SrZn(OH)4·H2O (P-1), holes by HSE06+SOC (remark: The holes are so heavy that they may hop rather than move in bands, which the calculation assumes) -> thermopower at 300 K for a doping level of 1e+18 cm⁻³ 763 uV/K, thermopower at 300 K for a doping level of 1e+19 cm⁻³ 565 uV/K, thermopower at 300 K for a doping level of 1e+20 cm⁻³ 367 uV/K, thermopower at 300 K for a doping level of 1e+21 cm⁻³ 173 uV/K
Ag3PO4 (Pmn2_1), electrons by r2SCAN+SOC (remark: The undoped crystal's own electrons and holes change the coefficient by 10 μV/K or more up to 10¹⁸ per cm³ at 600 K and up to 10¹⁹ at 900 K, and the second set's often at heavier doping and lower temperature too. Those values hang on the gap, and on giving electrons and holes the same relaxation time. r2SCAN usually makes a gap too narrow. HSE06 gives these bands a gap of 1.85 eV) -> thermopower at 300 K for a doping level of 1e+18 cm⁻³ -381 uV/K, thermopower at 300 K for a doping level of 1e+19 cm⁻³ -193 uV/K, thermopower at 300 K for a doping level of 1e+20 cm⁻³ -59 uV/K
K2CN2 (C2/m), holes by HSE06+SOC -> thermopower at 300 K for a doping level of 1e+18 cm⁻³ 746 uV/K, thermopower at 300 K for a doping level of 1e+19 cm⁻³ 548 uV/K, thermopower at 300 K for a doping level of 1e+20 cm⁻³ 351 uV/K, thermopower at 300 K for a doping level of 1e+21 cm⁻³ 160 uV/K
Rb2PdI2Br4 (I4/mmm), electrons by HSE06+SOC -> thermopower at 300 K for a doping level of 1e+18 cm⁻³ -415 uV/K, thermopower at 300 K for a doping level of 1e+19 cm⁻³ -225 uV/K, thermopower at 300 K for a doping level of 1e+20 cm⁻³ -85 uV/K, thermopower at 300 K for a doping level of 1e+21 cm⁻³ -25 uV/K
Ba3SnO5 (I4/mcm), electrons by r2SCAN+SOC -> thermopower at 300 K for a doping level of 1e+18 cm⁻³ -397 uV/K, thermopower at 300 K for a doping level of 1e+19 cm⁻³ -207 uV/K, thermopower at 300 K for a doping level of 1e+20 cm⁻³ -66 uV/K
Li2Sn(OH)6·2H2O (P2_1/c), holes by r2SCAN+SOC (remark: The holes are so heavy that they may hop rather than move in bands, which the calculation assumes) -> thermopower at 300 K for a doping level of 1e+18 cm⁻³ 787 uV/K, thermopower at 300 K for a doping level of 1e+19 cm⁻³ 589 uV/K, thermopower at 300 K for a doping level of 1e+20 cm⁻³ 391 uV/K, thermopower at 300 K for a doping level of 1e+21 cm⁻³ 199 uV/K
Cd2OS (Cmc2_1), holes by r2SCAN+SOC (remark: The undoped crystal's own electrons and holes change the coefficient by 10 μV/K or more up to 10¹⁸ per cm³ at 600 K and up to 10¹⁹ at 900 K, and the second set's often at heavier doping and lower temperature too. Those values, of which some even have their sign reversed, hang on the gap, and on giving electrons and holes the same relaxation time. r2SCAN usually makes a gap too narrow. HSE06 gives these bands a gap of 1.06 eV) -> thermopower at 300 K for a doping level of 1e+18 cm⁻³ 619 uV/K, thermopower at 300 K for a doping level of 1e+19 cm⁻³ 422 uV/K, thermopower at 300 K for a doping level of 1e+20 cm⁻³ 232 uV/K, thermopower at 300 K for a doping level of 1e+21 cm⁻³ 74 uV/K
C10H6CaN4O4 (I4_1/amd), electrons by HSE06+SOC -> thermopower at 300 K for a doping level of 1e+18 cm⁻³ -702 uV/K, thermopower at 300 K for a doping level of 1e+19 cm⁻³ -504 uV/K, thermopower at 300 K for a doping level of 1e+20 cm⁻³ -305 uV/K, thermopower at 300 K for a doping level of 1e+21 cm⁻³ -109 uV/K